## clean (110) surface of AlAs, reaction Bi (adatom) + As (top layer) → Bi (top layer) + As (adatom) (incorporation of an adatom), 1.36 nm² surface cell
r²SCAN+rVV10 results
net Bader charge of the Bi adatom: -0.16 e
Bader atomic charge of Bi in the outermost layer: -0.31 e